Calculated properties

[HSE03] LuO8Ta2Y (space group C2): theoretical band gap = 5.43 eV